{"formula": "M-yttrium tantalate", "sg": "C2/c", "case": "substitutional Nb on the Y site (NbY), 1 in 4", "xc": "PBEsol+SOC", "net spin moment of the cell [μB]": 1.993, "largest spin moment on one atom [μB]": 1.479, "largest orbital moment on one atom, in size [μB]": 0.079}
{"formula": "monoclinic Sn6Si3Ge", "sg": "Cm", "xc": "r2SCAN", "energy of formation [eV/atom]": 0.11}
{"formula": "t-lanthanum vanadate", "case": "substitutional Au on the vanadium site (Au(V)), 1 in 6", "xc": "vdW-DF-C09", "net spin moment of the cell [μB]": 2, "largest spin moment on one atom [μB]": 0.445}
{"formula": "orthorhombic Cu2InSn(100) slab", "sg": "Pmmn", "case": "8.1 Å film", "xc": "LDA", "remark": "doubtful: it includes the strain energy of another functional's geometry", "surface energy [J/m2]": 1.12}
{"formula": "ScSbS3", "sg": "P21/m", "case": "sheet, 1 layer", "xc": "LDA", "electron affinity [eV]": 5.14}
{"formula": "Sc2RuCo", "sg": "Fm-3m", "xc": "WC", "density of states within about 0.2 eV of the Fermi level [states/eV per atom]": 0.626, "mean Fermi velocity [10⁵ m/s]": 5.251}
{"formula": "tetragonal RuZn4(110) slab", "sg": "I4/m", "case": "8.8 Å film", "xc": "rev-vdW-DF2", "work function [eV]": 3.64}
{"formula": "tetragonal Zr3Pd5", "sg": "P4/mmm", "case": "substitutional Au on the Pd site (AuPd) (site 2 of 3), 1 in 20", "xc": "HSE06", "density of states within about 0.4 eV of the Fermi level [states/eV per atom]": 0.419}